As measured, bulk ZnS (2H, P63mc) has a band gap of 3.91 eV (2 K, gap at Gamma). When the wurtzite zinc(II) sulfide(10$\bar{1}$0) surface (13.3 Å thick layer) is calculated with PBEsol+D3(BJ), the theoretical smallest direct gap is 2.095 eV.
We ran PBE0@PBE on the Mg$_2$BaP$_2$(11$\bar{2}$0) surface [P$\bar{3}$m1] (13.2 Å thick layer) and found that its theoretical smallest direct gap is 2.914 eV.